With DD-RSH-CAM, we obtain for interstitial Mo in rutile MgF2 (P42/mnm) (remark: this charge state isn't settled) a distance from the Mo atom to its nearest neighbour, F (charge -1) of 2.30 Å.